Crystal  Case  Method  Remark  Result
Ru(0001), with a quarter layer of O in hcp hollows (2×2)  reaction Hf(OtBu)4 → Hf(OtBu)3* + OtBu* (Hf(OtBu)4 = tetrakis(tert-butoxo)hafnium), 1.76 nm² cell  r²SCAN+rVV10  the saddle covers only part of the step; the saddle may be that of another motion  Bader charge of the reacting Ru atom at the transition state 0.30 e; Bader charge of the reacting Hf atom at the transition state 2.57 e; Bader charge of the reacting O atom at the transition state -1.07 e
hydroxylated monoclinic HfO2(-111), with 2.3 terminal OH and 2.3 bridging OH per nm²  MoCl5 adsorbed, 1.31 nm² cell  r²SCAN+rVV10  not checked against measurements; includes a rearrangement of the surface  molecular adsorption energy (negative if bound) -3.24 eV
bare Co(0001) surface  reaction HfCp2Me2 → C12H15Hf* + H* (by C-H scission; HfCp2Me2 = bis(cyclopentadienyl)dimethylhafnium), A = 0.84 nm² per cell  r²SCAN+rVV10  not checked against measurements; other bonds change too  reaction energy (from the separated reactants to the adsorbed products) -1.84 eV
a-SiO₂ with an OH site density of 4.1 sites/nm²  reaction O-[C3H9Si]* + Ni(dmap)2 → O-Ni(dmap)* + [C3H9Si]dmap (Ni(dmap)2 = bis(1-dimethylamino-2-propoxo)nickel) at a full inhibitor layer of (dimethylamino)trimethylsilane (bound by SiMe3(NMe2) + H* → SiC3H9* + C2H7N; 2.8 per nm²), less one molecule per cell,, A = 1.45 nm² per cell  r²SCAN+rVV10  one patch of a glass that a learned potential made; the slab has a lower form  Bader charge of the reacting Si atom at the transition state 2.97 e; Bader charge of the reacting Ni atom at the transition state 0.96 e
bare (100) face of TiN  reaction [C6H13BO2]* + Ru(tmm)(CO)3 → [C6H13BO2]Ru(tmm)(CO)2* + CO (Ru(tmm)(CO)3 = tricarbonyl(trimethylenemethane)ruthenium) at a full inhibitor layer of pinacolborane (bound by HBpin → HBpin*; 2.2 per nm²), 1.78 nm² supercell, gas pressure 10 Pa  transition-state theory on optB88-vdW//r²SCAN+rVV10  not checked against measurements; a structure isn't fully relaxed; from a constrained structure, not a true saddle; other bonds change too; the final products' energy is unknown; with estimated vibrations  log10 of the net rate per site in s⁻¹, ignoring competing reactions (150 °C) -41.9; log10 of the net rate per site in s⁻¹, ignoring competing reactions (250 °C) -34.3; log10 of the net rate per site in s⁻¹, ignoring competing reactions (350 °C) -29.2
bare Cu(111) surface  reaction Ru(PhEt)(Et-chd) → Ru(PhEt)* + Et-chd* (Ru(PhEt)(Et-chd) = (1-ethyl-1,4-cyclohexadiene)(ethylbenzene)ruthenium) at a full inhibitor layer of aniline (bound by aniline → C6H6N* + ½ H2; 5.4 per nm²), less one molecule per cell,, A = 1.48 nm² per cell  rev-vdW-DF2//r²SCAN+rVV10  not checked against measurements; a surface atom is drawn up, over an unknown barrier; from a constrained structure, not a true saddle; the inhibitors move aside, over an unknown barrier  transition-state energy (relative to the separated reactants) 2.77 eV; activation barrier (from the adsorbed state) 3.38 eV; shift of the transition-state energy by the inhibitor (inhibited less uninhibited surface, each at its best site) 2.55 eV
bare W(110) surface  reaction [C4H12NSi]* + MoCp2H2 → H* + [C4H12NSi]MoH(C5H5)2* (MoCp2H2 = bis(cyclopentadienyl)dihydridomolybdenum) at a full inhibitor layer of bis(dimethylamino)dimethylsilane (bound by SiMe2(NMe2)2 → SiC4H12N* + C2H6N*; 1.3 per nm²), 1.48 nm² supercell, gas pressure 10 Pa  transition-state theory on optB88-vdW//r²SCAN+rVV10  not checked against measurements; from a constrained structure, not a true saddle; with estimated vibrations  log10 of the rate constant of the reaction from the adsorbed state in s⁻¹ (250 °C) -15.0
bare Mo(110) surface  reaction C3H9Si* → CH3* + C2H6Si* at a full inhibitor layer of chlorotrimethylsilane (bound by SiMe3Cl → SiC3H9* + Cl*; 2.0 per nm²), A = 1.54 nm² per cell  optB88-vdW//r²SCAN+rVV10  r2SCAN+rVV10 missed its lab check on layers' densities and losses; the products may lie far above their lowest places  reaction energy (to the adsorbed products) 0.09 eV
amorphous WO3 with 4.1 OH per nm² (a model of tungsten's native oxide), carrying the product of Mo(PhEt)2 → Mo(PhEt)* + PhEt  reaction Mo(PhEt)* + H2 → Mo(H2)* + PhEt, 1.46 nm² cell  rev-vdW-DF2//r²SCAN+rVV10  not checked against measurements; one patch of a glass that a learned potential made; the precursor's own reaction is doubtful  reaction energy (from the separated reactants to the separated products) 1.13 eV; reaction energy (from the separated reactants to the separated products, with the surface annealed) 0.69 eV
amorphous Si3N4 with 4.3 F and 4.3 NH per nm²  reaction N-H* + Mo(PhEt)2 → N-Mo(PhEt)(PhEt·H)* (Mo(PhEt)2 = bis(ethylbenzene)molybdenum), 1.16 nm² cell  HSE06-D3(BJ)//r²SCAN+rVV10  r2SCAN+rVV10 missed its lab check on barriers; a lower path may exist; crowded by its periodic images; its edge-sharing tetrahedra may be unusually reactive; one patch of a glass that a learned potential made; the slab has a lower form  activation barrier (from the adsorbed state) 2.20 eV
amorphous-like RuO₂ layer on Ru(0001) with 3.8 surface OH per nm² (modelling Ru's native oxide)  reaction Ru(tmm)(CO)3 → Ru(tmm)(CO)2* + CO (Ru(tmm)(CO)3 = tricarbonyl(trimethylenemethane)ruthenium) at a full inhibitor layer of pyridine (bound by pyridine → pyridine*; 1.9 per nm²), A = 1.57 nm² per cell  r²SCAN+rVV10  not checked against measurements; one patch of a glass that a learned potential made; the reference layer relaxed to a lower form  reaction energy (from the separated reactants to the separated products) 0.44 eV
bare Pt(111) surface  reaction MoCl5 → MoCl4* + Cl* at a full inhibitor layer of butanal (bound by butanal → C4H7O* + ½ H2; 5.4 per nm²), 1.67 nm² supercell, gas pressure 10 Pa  transition-state theory on optB88-vdW//r²SCAN+rVV10  not checked against measurements; the adsorbed precursor is ionized, so this holds only at about one per cell; the inhibitors move aside, over an unknown barrier; the reference layer relaxed to a lower form; with estimated vibrations  Arrhenius activation energy of the reaction from the adsorbed state (400 °C) 1.86 eV; log10 of the rate constant of the reaction from the adsorbed state in s⁻¹ (400 °C) -2.1; log10 of the forward rate per site in s⁻¹, ignoring the reverse reaction (400 °C) -8.3
a-Al₂O₃ with an OH site density of 7.2 sites/nm²  reaction O-H* + WOCl4 → O-WOCl3* + HCl at a full inhibitor layer of (dimethylamino)trimethylsilane (bound by SiMe3(NMe2) + H* → SiC3H9* + C2H7N; 2.7 per nm²), less one molecule per cell,, 1.11 nm² supercell, gas pressure 10 Pa  transition-state theory on optB88-vdW//r²SCAN+rVV10  not checked against measurements; one patch of a glass that a learned potential made; the slab has a lower form; with estimated vibrations  log10 of the net rate per site in s⁻¹, ignoring competing reactions (250 °C) 4.1; log10 of the net rate per site in s⁻¹, ignoring competing reactions (400 °C) 4.0; log10 of the net rate per site in s⁻¹, ignoring competing reactions (550 °C) 4.0
Co native oxide, represented by wurtzite-structure CoO(0001) with a bridging OH density of 5.7 nm⁻², vs. amorphous SiO₂ with an OH density of 4.1 nm⁻²  initial uptake of Hf(NO3)4 with no inhibitor, precursor partial pressure 10 Pa  transition-state theory on optB88-vdW//r²SCAN+rVV10 (no better than guessing on published processes)  r2SCAN+rVV10 missed its lab check on sticking probabilities; first steps on ideal surfaces, not a film's selectivity; one patch of a glass that a learned potential made; the limits are for a further step that takes 1 s or no time; the slab has a lower form; this approach missed its lab check on selectivity; this method nearly closes the oxide's gap; uptake on oxidised Co may be too high  lower limit of log10 of the uptake rate on oxidised Co over that on SiO2 (150 °C) 0.0; upper limit of log10 of the uptake rate on oxidised Co over that on SiO2 (150 °C) 1.5